DFT results

bare bixbyite In2O3(111) surface, ligand transfer O* + CF4 → O-CF3* + F*, which hands F to a top In atom (originally bonded to 5 O), cell area 1.78 nm² by r2SCAN+rVV10 (remark: the ligand ends on another atom) → F-In distance in the product between the atoms that were meant to bond 3.68 Å, new C–O bond length in the product 1.33 Å